Simulation summary

According to PBEsol, NaLi7O4 (Cm, No. 8) (remark: doubtful) has a hole mass (harmonic mean over directions) of 3.006 m_e.